Calculated properties

Calculations on SrB$_2$C$_2$ [#140] with DFT-r2SCAN yield a mean energy of the longitudinal polar phonons of 71 meV.